First-principles data

HSE run on Sn2SSe2Te in C2/m, Cl substituting for Te, 1 in 4 finished: calculated widest band gap in the vicinity of the Fermi level = 0.383 eV, calculated energy separation between the highest filled and lowest empty states = 0.000 eV
MACE-MPA-0 (machine-learned potential) run on Li₂MnZrSe₄ in P2/m, #10, neutral Zr-on-Li antisite (site 1 of 2), 32-site supercell, all Δμ = 0 relative to the elemental phases (remark: not the ground state) finished: energy of formation = 0.4 eV
r²SCAN run on Mg₅Sc₃ in Cmmm, #65, Ta at the Sc position (14-fold site), substitution level 1/12 finished: D(E) averaged from about 0.4 eV below to about 0.4 eV above E_F = 0.765 states/eV per atom
MEAM (force field) run on B20 PtAl in P213, (001) surface, 9.7 Å film finished: surface energy per unit area = 1.4 J/m^2
PET-MAD-S 1.6 (machine-learned potential) run on Ag₄Al₂Ga in Pm, #6 finished: transverse acoustic velocity v_T in polycrystalline form = 1.790 km/s, Debye temperature from elastic constants = 234.7 K
HSE run on Zr2Ti2Fe2As3 in Amm2 finished: E_form = -0.6 eV/atom
r²SCAN run on Ge₃SeTe₂ in P3m1, #156 finished: calculated widest band gap in the vicinity of the Fermi level = 0.564 eV, calculated energy separation between the highest filled and lowest empty states = 0.564 eV
HSE run on Pd6AuIn8 in R-3, (0001) surface, 11.0 Å film (remark: doubtful: it includes the strain energy of another functional's geometry) finished: surface energy per unit area = 0.9 J/m^2